Computed values

mTASK predicts that Zr incorporated on the La sublattice (ZrLa) in La3HfSb5 [P63/mcm] (1 in 12) (remark: doubtful: the average over energy may be far from the value at the Fermi level itself, and can even change the other way) has a density of states within about 0.4 eV of the Fermi energy of 0.246 states/eV per atom.

DFT-PBEsol gives a (10-11) slab of KRuO3 [R-3m] (17.9 Å film) a computed energy band gap of 0.00 eV.

DFT (LDA) predicts that Cu2VSe4 [P-42m] (remark: doubtful: it includes the strain energy of another functional's geometry) has a formation enthalpy of -0.34 eV atom⁻¹.

LAK predicts that Ba2TiMnSe6 [P-3m1] has a density of states within about 0.4 eV of the Fermi energy of 0.273 states/eV per atom, a spin polarization ratio near the Fermi energy of 47.22 % and a maximum site-projected spin moment of 3.441 μB.